formula  symmetry  theory  result
Ti3P  I-4  r2SCAN  ΔH_f -0.91 eV atom⁻¹
triclinic Hg8Sb3O4F15  P-1  r2SCAN with independent particles and HSE06's gap  ε_∞ (IPA) 3.38; Abbe no. 12.8; spread of the absorption onset energy E_onset between polarisations 0.33 eV; photovoltaic efficiency limit for an absorber thickness of 500 nm 2.0 %; α at λ = 589 nm 0.00 per μm